First-principles data

| Compound | Space group | System | Theory | Remark | Result |
|---|---|---|---|---|---|
| Ta7W5 | Cmmm | Mo substituting for W (next to 7 Ta and 7 W), 1 in 10 | DFT (r2SCAN) | - | average DOS within approximately ±0.4 eV of the Fermi level 0.795 states/eV per atom |
| americium oxybromide | P4/nmm | - | DFT (PBEsol) | doubtful | average DOS within approximately ±0.4 eV of the Fermi level 1.425 states/eV per atom; spin polarization near EF 100 % |
| Hf5Te4 | I4/m | Sb substituting for Hf (12-fold site), 1 in 15 | DFT (PBEsol) | - | average DOS within approximately ±0.4 eV of the Fermi level 0.520 states/eV per atom |
| Ni2Cu5Al | Pbam | - | SOGGA | - | average DOS within approximately ±0.4 eV of the Fermi level 0.346 states/eV per atom |
| Mo2NbSe4Te2 | - | neutral Te vacancy (VTe) in a sheet, 27-atom host supercell | DFT (PBEsol) | - | average DOS within approximately ±0.4 eV of the Fermi level 0.463 states/eV per atom |
| Al6Cu6Ti | C2/m | Al-site Zn (ZnAl) (site 2 of 3), 1 in every 12 substituted | hybrid DFT (HSE06) | - | average DOS within approximately ±0.4 eV of the Fermi level 0.264 states/eV per atom |
| RhAg2Cl6 | R-3 | neutral Ag vacancy (VAg), 36-atom host supercell | OFR2 | - | average DOS within approximately ±0.4 eV of the Fermi level 0.762 states/eV per atom |
| SnZn3Ca4 | R-3m | - | DFT (r2SCAN) | - | average DOS within approximately ±0.4 eV of the Fermi level 0.565 states/eV per atom |
| AlPt3Y2Ge4 | P-4m2 | Ge-site In (InGe) (site 3 of 3), 1 in every 16 substituted | DFT (r2SCAN) | doubtful | average DOS within approximately ±0.4 eV of the Fermi level 0.297 states/eV per atom |
| orthorhombic ruthenium diboride | - | Ru-site Sb (SbRu), 1 in every 8 substituted | BEEF-vdW | - | average DOS within approximately ±0.4 eV of the Fermi level 0.325 states/eV per atom |
| CoHfSi | Pnma | Hf-site W (WHf), 12.5% W-doped | AM05 | - | average DOS within approximately ±0.4 eV of the Fermi level 0.633 states/eV per atom |
| Pd3RhZr8 | P4/mmm | - | r²SCAN+SOC | - | average DOS within approximately ±0.4 eV of the Fermi level 0.712 states/eV per atom |